First-principles data

| formula | symmetry | system | method | remark | result |
|---|---|---|---|---|---|
| 3C-SiC | F-43m | B on C's site next to B on C's site, in its lowest form at each charge | HSE06 hybrid DFT | not checked against measurements | charge-state +1 relaxation volume, Fermi level pinned to the valence band edge 8.4 Å^3; relaxation volume for q = +1, E_F at the CBM 7.9 Å^3; biaxial strain coefficient of the defect formation energy ((001) plane, tensile positive), lowest value over all orientations, charge state +1, Fermi energy at the valence-band edge -208 meV/%; largest (most positive) strain derivative of the formation energy among defect orientations, (001) biaxial tension, charge state +1, Fermi level at the valence band maximum -66 meV/%; strain derivative of the defect formation energy for uniaxial stress along [110] (tensile strain positive), charge state +1, E_F at the VBM, minimum over defect orientations -158 meV/%; formation energy change per unit tensile strain under [110] uniaxial stress, highest value over orientations, q = +1, E_F at the valence band maximum 88 meV/% |
| tantalum metal | Im-3m, #229 | C in an interstitial position, lowest-energy site, C coordinated by 6 Ta | r2SCAN meta-GGA | rough, from a coarse k-mesh | Ω_rel 8.5 Å^3 |